{"compound": "ZB GaAs", "system": "V_Ga–As_Ga center, lowest-energy structure taken separately for each charge", "method": "HSE06", "formation enthalpy change ΔH_f of the defect (q = -2, E_F = E_VBM) at -1.5% hydrostatic volumetric strain [meV]": -79, "strain-induced change in formation energy of the defect in charge state -2 with the Fermi level at the valence band maximum, most favourable orientation, (001) biaxial strain of -2% [meV]": -323, "change in defect formation energy at -1% strain under uniaxial stress along [110] for charge state -2, most favorable orientation, Fermi level at the VBM [meV]": -160, "change in defect formation energy at +1% strain under uniaxial stress along [110] for charge state -2, most favorable orientation, Fermi level at the VBM [meV]": -59}
{"compound": "clean Ru(0001)", "system": "reaction BuCCH → C6H9* + H* (by C-H scission; BuCCH = 1-hexyne), in-plane cell area 1.01 nm²", "method": "rev-vdW-DF2//r2SCAN+rVV10", "remark": "r2SCAN+rVV10 missed its lab check on barriers", "E_TS − E_IS, with the adsorbed state as initial state (IS) [eV]": 0.66, "transition-state level, with the zero of energy at the separated reactants [eV]": -2.69}
{"compound": "bare Si(100) slab with p(2×2) dimer buckling", "system": "Si atom (in SiH3; bonded to 3 H, and to Si of the surface; one of 2 alike) of reacted Si2H6 (split into 2 × SiH3 (on Si)), 0.85 nm⁻² coverage", "method": "PBEsol ΔSCF on r2SCAN+rVV10 geometries", "remark": "not checked against measurements; other products may be lower", "Si 2p3/2 XPS chemical shift referenced to the Si atom bonded to Si and 3 H in the free Si2H6 molecule [eV]": -1.71}
{"compound": "gas-phase reaction ZrCp2Cl2 + HF → ZrCp2FCl + HCl", "method": "PBE0-D3(BJ)", "remark": "not checked against measurements", "reaction enthalpy ΔH_r at T = 298 K [kJ/mol]": -2.5, "entropy of reaction at 298 K and 1 bar [J/(mol K)]": 12}
{"compound": "amorphous InGaZnO4", "system": "13 O atoms (those within 4 Å of the defect) at an O vacancy (charge +2; the missing O was bonded to 1 Ga and 3 Zn; nearest metals Zn at 2.1 Å, Zn at 2.1 Å, Ga at 2.1 Å, Zn at 2.3 Å and Ga at 3.1 Å)", "method": "r2SCAN", "remark": "not checked against measurements; a learned potential made the glass; without the cell's charged background, about 0.2 eV higher per unit of positive charge", "initial-state contribution to the mean oxygen 1s binding-energy shift from the same atoms in the absence of the defect [eV]": 0.22}
{"compound": "V_O with added S near the a-SiO2/a-InGaZnO4 interface (model 2)", "system": "0.4 Å deep in a-SiO2, measured from interface 1", "method": "TASK", "remark": "one site in one model; a metastable level in HSE06; includes a wider rearrangement of the stack; the same calculation in HSE06 missed its lab check", "(+3/+2) charge transition level above the VBM of amorphous InGaZnO4 [eV]": 0.52, "(+2/+1) charge transition level above the VBM of amorphous InGaZnO4 [eV]": 0.17}
{"compound": "Ni3Si", "space_group": "Pm-3m", "system": "Si_i", "method": "r2SCAN", "remark": "this method missed its lab check on diffusion in compounds; its lowest form is Si on Ni's site plus Ni interstitial; uses lower magnetic states in which it wasn't relaxed", "migration barrier [eV]": 0.36, "diffusion activation energy Q, E_f + E_m, stoichiometric composition at 300 °C [eV]": 4.49, "energy of the migration saddle point above the unreconstructed defect configuration [eV]": 0.18}
{"compound": "γ-TiAl", "system": "(111) single crystal, in-plane transport perpendicular to [1-10], fully diffuse surface scattering (p = 0)", "method": "r2SCAN + a Boltzmann size-effect model", "remark": "not checked against measurements; its bulk resistivity comes from a calculation that missed its lab check", "resistivity of a 5 nm wide square wire at 295 K [μΩ cm]": 45.1, "resistivity of a 10 nm wide square wire at 295 K [μΩ cm]": 33.5, "resistivity of a 20 nm wide square wire at 295 K [μΩ cm]": 27.5}
{"compound": "Cl loss from YCl2(NCO)⁺ to give YCl(NCO)⁺ in the gas phase", "method": "ωB97M-V//ωB97X-D3(BJ)", "remark": "not checked against measurements", "fragmentation energy at 0 K [eV]": 1.44}
{"compound": "hydroxylated monoclinic HfO2(-111) with 2.3 terminal and 2.3 bridging OH/nm²", "system": "reaction O-Hf(NEtMe)3* → O-HfH(NEtMe)2* + MeN=CHMe (β-hydride elimination; following O-H* + Hf(NEtMe)4 → O-Hf(NEtMe)3* + HNEtMe; the grafted Hf is bonded to two O of the surface), in-plane supercell area 1.31 nm²", "method": "transition-state theory on RPBE//r2SCAN+rVV10", "remark": "not checked against measurements; the products lie above the transition state", "log10 k (k in s⁻¹) at 100 °C": -13.4, "log10 k (k in s⁻¹) at 200 °C": -7.8, "log10 k (k in s⁻¹) at 300 °C": -4.1, "log10 k (k in s⁻¹) at 400 °C": -1.5}
{"compound": "pre-reactive complex for the silylation reaction RhCl3 + SiH4 → Rh(SiH3)Cl2 + HCl in the gas phase", "system": "singlet state", "method": "PW6B95-D3(BJ)//ωB97X-D3(BJ)", "remark": "not checked against measurements; a ground state's spin is unsure", "enthalpy change from the free reactants at 298 K [kJ/mol]": -70.3}
{"compound": "clean Cu(111)", "system": "HfCl4 adsorbed on a full inhibitor layer of 1-hexyne (bound by BuCCH → C6H9* + ½ H2; 6.1 per nm²), in-plane cell area 1.48 nm²", "method": "rev-vdW-DF2//r2SCAN+rVV10", "remark": "not checked against measurements", "energy of molecular adsorption, with negative values meaning bound [eV]": -0.28}
{"compound": "hydrogen-terminated germanium (111) with one Ge-H bond per top-layer atom", "system": "etch step (*Ge)SiHF2 + H2O(g) → *GeH + SiHF2(OH)(g) (H2O breaking the last Si-Ge back bond), A_cell = 1.25 nm²", "method": "HSE06-D3(BJ)//r2SCAN+rVV10", "remark": "not checked against measurements", "binding energy of the reactant to the surface (negative if bound) [eV]": -0.21, "ΔE (separated reactants → separated products) [eV]": -0.69, "ΔE (separated reactants → adsorbed products) [eV]": -0.92, "desorption energy of the gas-phase product [eV]": 0.24}
{"compound": "the gas-phase reaction Si(CH3)2(N(CH3)2)2 + SiH(OSiH3)3 → SiH(CH3)2(N(CH3)2) + Si(OSiH3)3(N(CH3)2)", "system": "second reactant: a molecular model of a hydride; surface modeled: silica", "method": "ωB97X-D3(BJ)", "ΔS_rxn at 298 K and 1 bar [J/(mol K)]": 23.3, "change in zero-point energy on reaction [kJ/mol]": -1.4}
{"compound": "CuAu-I Ga0.5Al0.5As", "system": "Sn_As, ordered phase of the alloy", "method": "HSE06", "remark": "a lower state may be missing; not checked against measurements", "(0/-) level relative to the valence band maximum [eV]": 0.51, "(0/-) level's depth below the conduction band minimum [eV]": 1.34}
{"compound": "gas-phase dissociation MoO(acac) → Mo(acac) + O", "system": "acac: acetylacetonato", "method": "B2GP-PLYP-D3(BJ)//ωB97X-D3(BJ)", "remark": "not checked against measurements; a ground state's spin is unsure", "dissociation energy at 0 K [eV]": 7.50}